First-principles data

SrCaAuAl in Amm2, (010) surface, 8.7 Å film
functional: GAM
density of states within about 0.2 eV of the Fermi level: 0.788 states/eV per atom

Ba3ClInS4 in I4/mcm, No. 140, O_i^0, 36-atom host supercell, chemical potentials taken from the elemental phases
functional: LDA
remark: doubtful: it includes the strain energy of another functional's geometry
formation energy: -1.63 eV

(100) FSeY surface in P4/nmm, No. 129, 11.5-Å-thick slab
functional: PBEsol
ionization potential: 5.19 eV

Ti5Ni3 in Im-3m
functional: HSE06
elastic constant C11: 199.7 GPa
elastic constant C12: 128.9 GPa
elastic constant C44: -3.07 GPa

(101) MgRh3V2 surface in P4/mmm, No. 123, 10.9-Å-thick slab
functional: r2SCAN
computed band gap: 0.00 eV

AlGa7Se4Te4 in P3m1, No. 156, V_Ga^0 (site 3 of 7), 48-atom host supercell, chemical potentials taken from the elemental phases
functional: r2SCAN+D3(BJ)
formation energy: 1.90 eV

MoSe4Ta2Te2 in P3m1, No. 156, Sb_Te (site 2 of 2), site fraction 1/8
functional: MS-PBEl
remark: doubtful: the cells may differ in a second way, such as a distortion that only some of them made, so their differences needn't come from the stated change
density of states within about 0.4 eV of the Fermi level: 0.568 states/eV per atom

CaCrLa2O6 in R-3, No. 148, Cl_O, site fraction 1/18
functional: PBEsol
density of states within about 0.4 eV of the Fermi level: 0.329 states/eV per atom
spin polarisation near the Fermi level: 100 %
net spin moment of the cell: 7 μB
largest spin moment on one atom: 2.042 μB

CaTaNO2 in I4/mcm
functional: WC
remark: doubtful: it includes the strain energy of another functional's geometry
formation energy: -2.63 eV per atom

Au5GaSn4 in P1, No. 1
functional: r2SCAN
density of states within about 0.4 eV of the Fermi level: 0.382 states/eV per atom

(100) Al4As3InP2 surface in Imm2, No. 44, 4.0-Å-thick slab
functional: optB86b-vdW
ionization potential: 5.30 eV

AuCuAl2Te4 in C2
functional: r2SCAN
lattice constant a: 8.694 Å
lattice constant b: 12.13 Å
lattice constant c: 6.146 Å
density: 5.979 g/cm³
mean distance to the nearest neighbour: 2.619 Å
mean distance from Al to its 4 nearest neighbours: 2.641 Å